First-principles data

PW91 gives a sheet of SnBiSbTe4 a me* of 0.10 mₑ.

PBE gives Sr₂TiSnO₆ [P4/mmm, No. 123] (+4.5% shear strain between [110] and [001]) a me* of 0.41 mₑ.

revTPSS predicts that CsRbPtI₆ [F-43m, No. 216] has a me* of 0.40 mₑ.

PBEsol predicts that AgTaO₃ (silver tantalate) [R-3c, No. 167] (+1.5% uniaxial strain along [0001], other dimensions held) has a me* of 0.45 mₑ.

PBEsol gives Sn₂PbSiO₈ [I-4m2, No. 119] (remark: doubtful: the gap is so narrow that the bands may be inverted) a me* of 0.13 mₑ.

PBEsol gives Ga₅AlP₆ [P3m1, No. 156] (-0.5% uniaxial strain along [1-100]) (remark: doubtful) a me* of 0.36 mₑ.

PBEsol gives Sr₂HfTiO₆ [I4/m, No. 87] (-0.5% biaxial strain in the (001) plane) (remark: doubtful) a me* of 0.77 mₑ.

mBJ gives GaAl₃O₆ [Cm, No. 8] a me* of 0.44 mₑ.

PBEsol gives Pb2HfZrO6 [R3m] (+1% uniaxial strain along [11-20]) a me* of 0.35 mₑ.

PBE gives Zn2SnGeO6 [R3] (+0.75% biaxial strain in the (10-10) plane) a me* of 0.19 mₑ.

PBEsol+D3(BJ) gives MgInAlO₄ [R3m, No. 160] a me* of 0.30 mₑ.

PBE+D3(BJ) gives Ag4ClI3 [P3m1] (+1% uniaxial strain along [11-20]) a me* of 0.24 mₑ.

PBEsol gives AlGaB₂N₄ [Amm2, No. 38] a me* of 0.48 mₑ.

LDA predicts that Al₂ScIn₃N₆ [C2, No. 5] has a me* of 0.20 mₑ.

GLLB-SC gives wurtzite AlN [P63mc] (+3.6% shear strain between [0001] and [11-20]) a me* of 0.32 mₑ.

PBEsol gives MgZnSn₂O₆ [R3, No. 146] (at 8 GPa) a me* of 0.25 mₑ.